Relaxed structures from a DFT study of P substituting for Ti at the coincidence interface of C54 TiSi2(001) with N-terminated TiN(111)

They can include metastable forms and reference structures, such as a clean host or a free molecule. Learned potentials proposed many of the starting structures, and made any amorphous part.

A slab (N76PSi80Ti96), relaxed in r2SCAN with the first 59 atoms held:
253
Lattice="11.873 4.1324 0 2.3153 12.3972 0 0 0 33.91" pbc="T T F"
Ti 6.746 12.921 12.448
Ti 1.578 0.713 12.522
Ti 6.043 2.951 12.542
Ti 7.681 5.336 12.515
Ti 4.798 5.538 12.549
Ti 12.162 7.48 12.549
Ti 9.275 7.725 12.517
Ti 6.421 7.929 12.505
Ti 3.5 8.15 12.505
Ti 7.993 10.312 12.549
Ti 5.175 10.5 12.481
Ti 3.167 3.127 12.57
Ti 10.599 5.1 12.567
Ti 1.856 5.755 12.616
Ti 10.864 10.109 12.579
Ti 2.295 10.737 12.608
Ti 12.488 12.507 12.615
Ti 9.603 12.75 12.583
Ti 11.27 15.127 12.567
N 4.554 2.164 13.589
N 1.678 2.338 13.645
N 10.671 6.753 13.614
N 7.794 7.007 13.595
N 2.052 7.411 13.627
N 6.182 4.607 13.705
N 6.521 9.55 13.667
N 10.901 11.841 13.749
N 5.36 12.186 13.702
N 9.073 4.479 13.825
N 9.327 9.389 13.814
N 3.772 9.729 13.78
N 8.017 12.063 13.768
N 2.46 12.357 13.805
N 9.78 14.42 13.758
N 12.162 9.112 13.855
N 12.675 14.261 13.866
N 3.288 4.793 14.218
N 4.884 7.175 14.187
Si 6.691 12.444 15.05
Si 4.202 8.616 15.145
Ti 4.228 11.303 15.128
Ti 9.151 11.1 15.164
Ti 4.386 2.995 15.349
Si 9.044 5.598 15.298
Si 4.327 5.831 15.348
Ti 6.818 7.095 15.321
Ti 11.35 15.359 15.311
Si 1.913 1.937 15.376
Si 6.701 4.378 15.406
Ti 11.506 7.205 15.37
Si 9.211 8.439 15.38
Si 6.61 9.917 15.395
Si 11.436 12.152 15.444
Si 13.279 13.705 15.445
Si 9.079 14.273 15.39
Si 11.72 4.642 15.452
Ti 1.909 7.104 15.523
Si 11.635 9.757 15.483
Si 2.072 4.324 15.581
N 0.057 0.026 6.52
N 4.558 2.206 6.512
N 1.672 2.425 6.52
N 9.057 4.37 6.523
N 6.173 4.59 6.523
N 3.288 4.813 6.53
N 10.67 6.77 6.522
N 7.788 6.981 6.512
N 4.9 7.196 6.518
N 2.019 7.417 6.543
N 12.283 9.168 6.538
N 9.408 9.379 6.518
N 6.522 9.592 6.504
N 3.632 9.807 6.517
N 11.026 11.769 6.539
N 8.145 11.99 6.509
N 5.254 12.208 6.5
N 12.634 14.158 6.536
N 9.763 14.379 6.526
Ti 3.053 1.476 7.331
Ti 12.047 5.822 7.35
Ti 9.166 6.039 7.343
Ti 6.284 6.261 7.342
Ti 7.902 8.651 7.332
Ti 5.017 8.867 7.333
Ti 9.516 11.044 7.348
Ti 6.636 11.263 7.318
Ti 3.754 11.476 7.332
Ti 8.251 13.658 7.337
Ti 7.55 3.651 7.351
Ti 4.666 3.869 7.351
Ti 1.787 4.086 7.361
Ti 3.4 6.478 7.363
Ti 10.783 8.431 7.354
Ti 2.137 9.083 7.37
Ti 12.395 10.826 7.383
Ti 11.133 13.433 7.368
Ti 12.748 15.825 7.355
N 1.56 0.751 8.874
N 6.064 2.924 8.875
N 3.172 3.152 8.881
N 10.56 5.099 8.886
N 7.687 5.311 8.879
N 4.786 5.532 8.894
N 1.904 5.752 8.906
N 12.167 7.501 8.886
N 9.288 7.712 8.881
N 6.401 7.917 8.867
N 3.519 8.138 8.886
N 10.9 10.106 8.91
N 8.028 10.32 8.868
N 5.136 10.54 8.858
N 2.256 10.748 8.89
N 12.513 12.495 8.912
N 9.646 12.714 8.892
N 6.759 12.938 8.865
N 11.265 15.103 8.9
Ti 4.561 2.234 10.019
Ti 1.671 2.424 10.043
Ti 9.066 4.372 10.035
Ti 10.676 6.762 10.038
Ti 7.777 6.968 10.024
Ti 4.896 7.192 10.023
Ti 9.405 9.376 10.03
Ti 6.517 9.588 10.017
Ti 3.638 9.8 10.036
Ti 8.145 11.987 10.008
Ti 5.249 12.2 9.985
Ti 9.763 14.391 10.036
Ti 6.174 4.596 10.07
Ti 3.294 4.816 10.069
Ti 2.022 7.401 10.095
Ti 12.288 9.165 10.065
Ti 11.026 11.773 10.091
Ti 2.378 12.409 10.06
Ti 12.65 14.152 10.068
N 6.644 11.252 11.228
N 3.058 1.486 11.259
N 7.57 3.651 11.299
N 4.665 3.881 11.309
N 1.793 4.089 11.32
N 12.067 5.813 11.29
N 9.186 6.041 11.294
N 6.273 6.253 11.292
N 3.397 6.466 11.327
N 10.784 8.451 11.299
N 7.893 8.651 11.267
N 5.026 8.847 11.255
N 2.134 9.081 11.327
N 9.499 11.059 11.322
N 3.772 11.46 11.295
N 11.129 13.45 11.332
N 8.259 13.67 11.263
N 12.772 15.82 11.328
N 12.388 10.828 11.353
Ti 3.099 9.144 17.381
Ti 7.897 9.156 17.446
Si 7.86 11.891 17.409
Ti 5.548 13.332 17.403
Ti 10.241 13.297 17.437
Ti 10.286 5.035 17.46
Ti 5.531 5.08 17.505
Si 3.243 6.433 17.537
Si 5.502 7.82 17.511
Si 10.288 10.525 17.502
Si 5.522 10.646 17.48
Si 3.068 11.854 17.466
Si 12.649 14.756 17.523
Si 0.862 2.332 17.604
Si 5.585 2.334 17.576
Si 3.192 3.648 17.58
Si 7.854 3.647 17.552
Si 7.989 6.459 17.57
Si 10.259 7.743 17.563
Ti 12.714 9.171 17.646
Si 12.577 11.857 17.687
Si 10.204 3.668 19.639
Ti 3.188 5.064 19.643
Si 10.326 6.438 19.639
Ti 10.307 9.181 19.642
Si 3.232 10.551 19.592
Si 7.926 10.574 19.594
Si 5.462 11.909 19.613
Si 10.225 11.892 19.596
Ti 7.843 13.279 19.632
Ti 0.831 0.859 19.655
Si 3.198 2.295 19.72
Si 0.839 3.584 19.717
Si 5.48 3.64 19.678
Ti 7.901 5.047 19.714
Si 5.56 6.516 19.68
Si 3.146 7.787 19.672
Si 7.888 7.782 19.671
Ti 5.538 9.198 19.66
Si 12.773 10.588 19.749
Ti 12.628 13.34 19.69
Si 10.251 14.702 19.661
Si 11.401 5.551 21.694
Si 11.61 8.658 21.665
Ti 13.778 15.358 21.705
Si 4.396 4.632 21.789
Si 6.685 5.804 21.84
Ti 9.152 7.071 21.844
Si 6.788 8.525 21.85
Si 2.112 8.655 21.763
Si 9.081 9.83 21.767
Ti 6.724 11.224 21.784
Ti 11.451 11.279 21.784
Si 9.032 12.531 21.755
Si 6.558 13.807 21.769
Si 11.365 13.963 21.819
Ti 6.708 2.998 21.86
Si 9.135 4.345 21.854
Si 2.061 5.588 21.872
Si 4.331 9.925 21.867
Si 4.341 12.476 21.87
Ti 1.945 2.942 21.972
Ti 4.362 7.183 21.985
Si 4.555 3.044 23.425
Si 11.294 7.174 23.475
Si 0.417 0.255 23.689
Si 1.697 7.313 23.668
Si 11.563 9.916 23.783
Si 9.052 13.702 23.781
Si 7.031 4.633 23.881
Si 9.202 8.569 23.932
Si 13.642 14.357 23.947
Si 6.979 9.811 24.014
Ti 9.182 11.126 24.001
Si 11.337 12.645 23.973
Ti 11.188 15.263 24.035
Ti 2.944 1.219 24.092
Si 9.352 5.515 24.054
Ti 7.008 7.167 24.072
Ti 3.089 5.074 24.209
Si 4.693 9.324 24.273
P 4.479 7.078 24.536
Si 1.429 3.112 24.858
Ti 6.054 2.993 25.503
Si 7.26 13.075 25.562
Si 5.599 5.476 25.674
Ti 11.248 8.557 25.707
Si 3.619 12.836 25.842
Ti 10.738 3.791 25.855
Si 3.196 10.275 25.904
Ti 12.702 13.338 26.021
Si 8.765 7.662 26.095
Si 11.516 11.061 26.137
Ti 9.754 12.913 26.051
Ti 8.078 5.161 26.198
Si 7.384 10.889 26.229
Si 10.57 6.197 26.381
Si 9.457 10.119 26.749
Si 10.845 15.104 26.676

A slab (N76Si80Ti97), relaxed in r2SCAN with the first 59 atoms held:
253
Lattice="11.873 4.1324 0 2.3153 12.3972 0 0 0 33.91" pbc="T T F"
Ti 6.746 12.921 12.448
Ti 1.578 0.713 12.522
Ti 6.043 2.951 12.542
Ti 7.681 5.336 12.515
Ti 4.798 5.538 12.549
Ti 12.162 7.48 12.549
Ti 9.275 7.725 12.517
Ti 6.421 7.929 12.505
Ti 3.5 8.15 12.505
Ti 7.993 10.312 12.549
Ti 5.175 10.5 12.481
Ti 3.167 3.127 12.57
Ti 10.599 5.1 12.567
Ti 1.856 5.755 12.616
Ti 10.864 10.109 12.579
Ti 2.295 10.737 12.608
Ti 12.488 12.507 12.615
Ti 9.603 12.75 12.583
Ti 11.27 15.127 12.567
N 4.554 2.164 13.589
N 1.678 2.338 13.645
N 10.671 6.753 13.614
N 7.794 7.007 13.595
N 2.052 7.411 13.627
N 6.182 4.607 13.705
N 6.521 9.55 13.667
N 10.901 11.841 13.749
N 5.36 12.186 13.702
N 9.073 4.479 13.825
N 9.327 9.389 13.814
N 3.772 9.729 13.78
N 8.017 12.063 13.768
N 2.46 12.357 13.805
N 9.78 14.42 13.758
N 12.162 9.112 13.855
N 12.675 14.261 13.866
N 3.288 4.793 14.218
N 4.884 7.175 14.187
Si 6.691 12.444 15.05
Si 4.202 8.616 15.145
Ti 4.228 11.303 15.128
Ti 9.151 11.1 15.164
Ti 4.386 2.995 15.349
Si 9.044 5.598 15.298
Si 4.327 5.831 15.348
Ti 6.818 7.095 15.321
Ti 11.35 15.359 15.311
Si 1.913 1.937 15.376
Si 6.701 4.378 15.406
Ti 11.506 7.205 15.37
Si 9.211 8.439 15.38
Si 6.61 9.917 15.395
Si 11.436 12.152 15.444
Si 13.279 13.705 15.445
Si 9.079 14.273 15.39
Si 11.72 4.642 15.452
Ti 1.909 7.104 15.523
Si 11.635 9.757 15.483
Si 2.072 4.324 15.581
N 0.057 0.026 6.52
N 4.558 2.206 6.512
N 1.672 2.425 6.52
N 9.057 4.37 6.523
N 6.173 4.59 6.523
N 3.288 4.813 6.53
N 10.67 6.77 6.522
N 7.788 6.981 6.512
N 4.9 7.196 6.518
N 2.019 7.417 6.542
N 12.283 9.168 6.538
N 9.408 9.379 6.518
N 6.522 9.592 6.504
N 3.632 9.807 6.517
N 11.026 11.769 6.539
N 8.145 11.99 6.509
N 5.254 12.208 6.5
N 12.634 14.158 6.536
N 9.763 14.379 6.526
Ti 3.053 1.476 7.331
Ti 12.047 5.822 7.35
Ti 9.166 6.039 7.343
Ti 6.284 6.261 7.342
Ti 7.903 8.651 7.332
Ti 5.017 8.867 7.333
Ti 9.516 11.044 7.347
Ti 6.636 11.263 7.318
Ti 3.754 11.476 7.332
Ti 8.251 13.658 7.337
Ti 7.55 3.651 7.351
Ti 4.666 3.869 7.351
Ti 1.787 4.086 7.361
Ti 3.4 6.478 7.363
Ti 10.783 8.431 7.354
Ti 2.137 9.083 7.37
Ti 12.395 10.826 7.383
Ti 11.133 13.433 7.368
Ti 12.748 15.825 7.355
N 1.56 0.751 8.874
N 6.064 2.924 8.875
N 3.171 3.152 8.881
N 10.56 5.099 8.886
N 7.687 5.311 8.879
N 4.786 5.532 8.894
N 1.904 5.752 8.906
N 12.167 7.501 8.886
N 9.288 7.712 8.881
N 6.401 7.917 8.867
N 3.519 8.138 8.885
N 10.9 10.106 8.91
N 8.028 10.32 8.868
N 5.136 10.539 8.858
N 2.256 10.748 8.89
N 12.513 12.495 8.912
N 9.646 12.714 8.892
N 6.759 12.938 8.865
N 11.265 15.103 8.9
Ti 4.561 2.234 10.019
Ti 1.671 2.424 10.042
Ti 9.066 4.371 10.035
Ti 10.676 6.762 10.038
Ti 7.777 6.968 10.024
Ti 4.897 7.192 10.023
Ti 9.405 9.376 10.03
Ti 6.517 9.589 10.017
Ti 3.638 9.8 10.036
Ti 8.145 11.987 10.008
Ti 5.249 12.2 9.986
Ti 9.763 14.391 10.037
Ti 6.174 4.596 10.07
Ti 3.294 4.816 10.069
Ti 2.022 7.401 10.095
Ti 12.288 9.165 10.064
Ti 11.026 11.773 10.091
Ti 2.378 12.409 10.06
Ti 12.65 14.152 10.068
N 6.644 11.252 11.228
N 3.058 1.486 11.259
N 7.57 3.651 11.299
N 4.665 3.881 11.309
N 1.793 4.089 11.32
N 12.067 5.813 11.29
N 9.186 6.041 11.294
N 6.273 6.252 11.291
N 3.397 6.466 11.327
N 10.784 8.451 11.298
N 7.893 8.651 11.267
N 5.026 8.847 11.255
N 2.134 9.081 11.327
N 9.499 11.059 11.322
N 3.772 11.46 11.295
N 11.129 13.45 11.332
N 8.259 13.67 11.264
N 12.772 15.82 11.328
N 12.389 10.828 11.353
Ti 3.099 9.143 17.376
Si 7.859 11.891 17.416
Ti 5.55 13.331 17.402
Ti 10.239 13.294 17.444
Ti 10.285 5.039 17.46
Ti 5.53 5.079 17.505
Si 3.242 6.431 17.536
Si 5.502 7.816 17.501
Ti 7.896 9.159 17.453
Si 10.284 10.529 17.507
Si 5.527 10.654 17.478
Si 3.076 11.867 17.454
Si 12.649 14.764 17.517
Si 0.86 2.331 17.602
Si 5.587 2.335 17.579
Si 3.192 3.642 17.581
Si 7.853 3.647 17.556
Si 7.986 6.454 17.57
Si 10.26 7.746 17.565
Ti 12.715 9.169 17.649
Si 12.576 11.851 17.686
Si 10.19 3.668 19.637
Ti 3.19 5.057 19.641
Si 10.317 6.44 19.642
Ti 5.542 9.198 19.636
Ti 10.301 9.184 19.645
Si 3.21 10.561 19.557
Si 7.919 10.578 19.625
Si 5.474 11.908 19.621
Si 10.221 11.888 19.613
Ti 7.855 13.28 19.637
Ti 0.832 0.861 19.651
Si 3.213 2.281 19.721
Si 0.842 3.585 19.72
Si 5.476 3.642 19.689
Ti 7.889 5.05 19.724
Si 5.546 6.524 19.683
Si 3.155 7.786 19.665
Si 7.885 7.774 19.667
Ti 12.62 13.342 19.677
Si 10.248 14.703 19.669
Si 12.77 10.586 19.752
Si 11.387 5.536 21.687
Si 11.589 8.629 21.662
Si 2.098 8.678 21.717
Si 4.286 9.95 21.73
Ti 13.774 15.365 21.701
Si 4.39 4.644 21.807
Si 2.046 5.534 21.843
Ti 9.133 7.051 21.849
Si 6.805 8.51 21.829
Si 9.08 9.806 21.79
Ti 11.467 11.263 21.796
Si 9.024 12.503 21.771
Si 6.583 13.781 21.781
Si 11.374 13.953 21.829
Ti 6.708 2.994 21.876
Si 9.118 4.344 21.864
Si 6.651 5.82 21.852
Ti 6.686 11.187 21.865
Si 4.331 12.489 21.854
Ti 1.952 2.909 21.958
Ti 4.314 7.224 22.049
Si 4.56 3.038 23.431
Si 11.275 7.13 23.465
Si 1.892 7.279 23.604
Si 0.454 0.245 23.698
Si 11.819 9.86 23.786
Si 9.103 13.676 23.8
Si 6.991 4.65 23.874
Si 9.212 8.524 23.935
Si 4.941 9.188 23.907
Si 13.622 14.335 23.917
Ti 9.332 11.082 24.018
Si 11.425 12.643 23.985
Ti 11.183 15.268 24.046
Ti 2.988 1.171 24.086
Si 9.332 5.499 24.098
Ti 6.91 7.203 24.104
Ti 2.922 4.923 24.227
Si 7.151 9.838 24.157
Si 1.382 2.93 24.911
Ti 3.813 7.47 25.255
Ti 6.068 2.985 25.505
Si 5.357 5.475 25.519
Si 7.32 13.061 25.555
Ti 11.259 8.501 25.675
Si 3.294 10.042 25.764
Si 3.729 12.621 25.828
Ti 13.11 16.136 25.838
Ti 12.744 13.348 26.039
Si 8.748 7.612 26.089
Ti 9.819 12.869 26.062
Ti 7.951 5.13 26.183
Si 11.643 11.027 26.157
Si 7.492 10.902 26.296
Si 10.53 6.14 26.353
Si 9.575 10.11 26.741
Si 10.874 15.094 26.677

A slab (N76PSi80Ti96), relaxed in r2SCAN with the first 59 atoms held:
253
Lattice="11.873 4.1324 0 2.3153 12.3972 0 0 0 33.91" pbc="T T F"
Ti 6.746 12.921 12.448
Ti 1.578 0.713 12.522
Ti 6.043 2.951 12.542
Ti 7.681 5.336 12.515
Ti 4.798 5.538 12.549
Ti 12.162 7.48 12.549
Ti 9.275 7.725 12.517
Ti 6.421 7.929 12.505
Ti 3.5 8.15 12.505
Ti 7.993 10.312 12.549
Ti 5.175 10.5 12.481
Ti 3.167 3.127 12.57
Ti 10.599 5.1 12.567
Ti 1.856 5.755 12.616
Ti 10.864 10.109 12.579
Ti 2.295 10.737 12.608
Ti 12.488 12.507 12.615
Ti 9.603 12.75 12.583
Ti 11.27 15.127 12.567
N 4.554 2.164 13.589
N 1.678 2.338 13.645
N 10.671 6.753 13.614
N 7.794 7.007 13.595
N 2.052 7.411 13.627
N 6.182 4.607 13.705
N 6.521 9.55 13.667
N 10.901 11.841 13.749
N 5.36 12.186 13.702
N 9.073 4.479 13.825
N 9.327 9.389 13.814
N 3.772 9.729 13.78
N 8.017 12.063 13.768
N 2.46 12.357 13.805
N 9.78 14.42 13.758
N 12.162 9.112 13.855
N 12.675 14.261 13.866
N 3.288 4.793 14.218
N 4.884 7.175 14.187
Si 6.691 12.444 15.05
Si 4.202 8.616 15.145
Ti 4.228 11.303 15.128
Ti 9.151 11.1 15.164
Ti 4.386 2.995 15.349
Si 9.044 5.598 15.298
Si 4.327 5.831 15.348
Ti 6.818 7.095 15.321
Ti 11.35 15.359 15.311
Si 1.913 1.937 15.376
Si 6.701 4.378 15.406
Ti 11.506 7.205 15.37
Si 9.211 8.439 15.38
Si 6.61 9.917 15.395
Si 11.436 12.152 15.444
Si 13.279 13.705 15.445
Si 9.079 14.273 15.39
Si 11.72 4.642 15.452
Ti 1.909 7.104 15.523
Si 11.635 9.757 15.483
Si 2.072 4.324 15.581
N 0.057 0.026 6.519
N 4.558 2.206 6.512
N 1.672 2.425 6.52
N 9.057 4.37 6.523
N 6.173 4.591 6.523
N 3.288 4.813 6.53
N 10.67 6.77 6.522
N 7.788 6.981 6.512
N 4.9 7.196 6.518
N 2.019 7.417 6.542
N 12.283 9.168 6.538
N 9.408 9.379 6.518
N 6.522 9.592 6.504
N 3.632 9.807 6.517
N 11.026 11.769 6.539
N 8.145 11.99 6.509
N 5.254 12.208 6.5
N 12.634 14.158 6.536
N 9.763 14.379 6.526
Ti 3.053 1.476 7.331
Ti 12.047 5.822 7.349
Ti 9.166 6.039 7.343
Ti 6.284 6.261 7.342
Ti 7.902 8.651 7.332
Ti 5.017 8.867 7.333
Ti 9.516 11.044 7.348
Ti 6.636 11.263 7.318
Ti 3.754 11.476 7.332
Ti 8.251 13.658 7.337
Ti 7.55 3.651 7.351
Ti 4.667 3.869 7.351
Ti 1.787 4.086 7.361
Ti 3.4 6.478 7.363
Ti 10.783 8.431 7.354
Ti 2.137 9.083 7.37
Ti 12.395 10.826 7.383
Ti 11.133 13.433 7.368
Ti 12.748 15.825 7.355
N 1.559 0.751 8.874
N 6.064 2.924 8.875
N 3.171 3.152 8.881
N 10.56 5.099 8.886
N 7.687 5.311 8.88
N 4.786 5.532 8.894
N 1.904 5.752 8.906
N 12.167 7.501 8.886
N 9.288 7.712 8.881
N 6.401 7.917 8.867
N 3.519 8.138 8.885
N 10.9 10.106 8.91
N 8.028 10.32 8.868
N 5.136 10.54 8.858
N 2.256 10.748 8.89
N 12.513 12.495 8.912
N 9.646 12.714 8.891
N 6.759 12.938 8.865
N 11.266 15.103 8.9
Ti 4.561 2.233 10.02
Ti 1.672 2.425 10.042
Ti 9.067 4.372 10.035
Ti 10.677 6.762 10.038
Ti 7.778 6.968 10.024
Ti 4.897 7.191 10.023
Ti 9.405 9.376 10.03
Ti 6.518 9.589 10.017
Ti 3.638 9.8 10.036
Ti 8.146 11.988 10.008
Ti 5.249 12.2 9.985
Ti 9.764 14.391 10.037
Ti 6.175 4.596 10.07
Ti 3.294 4.816 10.069
Ti 2.022 7.402 10.095
Ti 12.289 9.165 10.065
Ti 11.026 11.773 10.091
Ti 2.378 12.409 10.06
Ti 12.65 14.152 10.068
N 6.644 11.252 11.228
N 3.058 1.486 11.259
N 7.57 3.651 11.299
N 4.665 3.881 11.309
N 1.794 4.09 11.32
N 12.067 5.813 11.29
N 9.186 6.041 11.294
N 6.273 6.253 11.291
N 3.397 6.466 11.327
N 10.784 8.451 11.298
N 7.893 8.651 11.267
N 5.026 8.847 11.255
N 2.135 9.081 11.327
N 9.499 11.059 11.322
N 3.772 11.46 11.295
N 11.129 13.45 11.332
N 8.259 13.67 11.263
N 12.772 15.82 11.328
N 12.389 10.828 11.353
Ti 3.097 9.14 17.381
Ti 7.898 9.157 17.428
Si 3.064 11.846 17.444
Si 7.86 11.907 17.41
Ti 5.54 13.34 17.395
Ti 10.288 5.035 17.457
Ti 5.528 5.081 17.508
Si 3.238 6.42 17.537
Si 7.988 6.459 17.549
Si 5.496 7.819 17.497
Si 10.295 10.524 17.526
Si 5.517 10.653 17.46
Ti 10.241 13.288 17.455
Si 12.646 14.757 17.517
Si 5.581 2.328 17.594
Si 0.866 2.362 17.598
Si 3.188 3.644 17.588
Si 7.854 3.632 17.552
Si 10.259 7.752 17.572
Ti 12.714 9.175 17.662
Si 12.578 11.849 17.691
Si 7.958 10.575 19.541
Ti 0.805 0.861 19.601
Si 10.211 3.666 19.634
Si 10.339 6.414 19.639
Si 7.882 7.786 19.627
Ti 5.542 9.222 19.627
Si 3.199 10.545 19.587
Si 5.464 11.931 19.569
Si 10.221 11.896 19.648
Si 3.209 2.281 19.748
Si 5.448 3.634 19.698
Ti 3.176 5.048 19.664
Ti 7.886 5.057 19.68
Si 5.529 6.53 19.681
Si 3.171 7.77 19.655
Ti 10.296 9.174 19.688
Ti 7.844 13.282 19.672
Ti 12.63 13.341 19.679
Si 10.229 14.703 19.68
Si 0.82 3.591 19.75
Si 12.756 10.596 19.77
Si 11.451 5.533 21.706
Si 11.55 8.631 21.75
Si 2.158 8.671 21.674
Ti 6.78 11.175 21.659
Si 4.266 12.57 21.704
Ti 13.781 15.338 21.734
Si 9.125 4.361 21.778
Si 1.998 5.479 21.822
Si 6.628 5.801 21.773
Ti 9.135 7.127 21.756
Si 6.81 8.544 21.767
Si 4.357 9.97 21.82
Ti 11.466 11.293 21.84
Si 9.059 12.574 21.844
Si 11.39 14.002 21.81
Ti 6.654 3.014 21.882
Si 4.364 4.561 21.859
Si 9.097 9.835 21.891
Si 6.506 13.693 21.866
Ti 1.936 2.895 22.039
Ti 4.328 7.178 22.086
Si 4.278 2.893 23.54
Si 11.21 7.055 23.54
Si 1.773 7.205 23.475
Si 6.973 4.673 23.809
Si 11.598 4.144 23.92
Si 9.092 5.721 23.873
Si 11.622 9.954 23.9
Ti 5.26 11.896 23.878
Si 9.149 13.842 23.881
Ti 6.842 7.216 23.968
Si 9.163 8.539 23.988
Si 4.86 9.073 24.019
Si 7.061 9.829 23.953
Si 1.877 9.91 24.015
Si 11.379 12.723 23.96
Ti 11.432 15.41 23.988
Ti 2.605 4.809 24.229
Ti 9.164 11.255 24.181
Si 4.834 5.814 24.734
Si 1.146 2.81 25.116
Ti 5.975 3.258 25.441
Ti 3.166 7.869 25.393
Si 7.478 13.123 25.471
Si 3.756 10.36 25.645
Si 3.489 12.772 25.733
Ti 11.037 8.598 25.782
Ti 10.612 5.571 25.851
P 8.169 6.139 26.042
Ti 10.348 13.606 26.103
Si 12.681 12.614 26.184
Ti 13.208 15.154 26.291
Si 8.72 9.623 26.355
Si 10.837 11.035 26.35
Si 8.542 3.794 26.477
Si 8.683 11.861 27.084
Si 9.315 7.559 27.384
